Calculations on GaSH (P-6m2, hexagonal) with r2SCAN yield a mass per unit volume of 4.741 g/cm^3, a mean nearest-neighbour distance of 2.196 Å, a unit cell dimension a of 3.398 Å, a lattice parameter c of 3.600 Å and an average Ga-site bond length (3 nearest neighbors) of 1.962 Å.

With r2SCAN, we obtain for Ge2BiInTe5 (Cm, monoclinic) a mass per unit volume of 6.175 g/cm^3, a mean nearest-neighbour distance of 2.791 Å, a unit cell dimension a of 13.47 Å, a unit-cell edge length b of 6.111 Å, a lattice parameter c of 9.880 Å and a conventional unit cell angle β of 132.9 °.

Calculations on PbSn2Pd6Ca3 (C2/m, monoclinic) with PBEsol yield a mass per unit volume of 8.113 g/cm^3, a mean nearest-neighbour distance of 2.752 Å, a unit cell dimension a of 7.976 Å, a unit-cell edge length b of 13.81 Å, a lattice parameter c of 5.202 Å and a conventional unit cell angle β of 120.7 °.

Calculations on Zn3ZrTi2N6 (P31m) with r2SCAN yield a mass per unit volume of 5.789 g/cm^3, a mean nearest-neighbour distance of 1.990 Å, a unit cell dimension a of 5.443 Å, a lattice parameter c of 5.223 Å, an average distance from Zr to its 6 nearest neighbors of 2.196 Å and an average distance from Ti to its 6 nearest neighbors of 2.117 Å.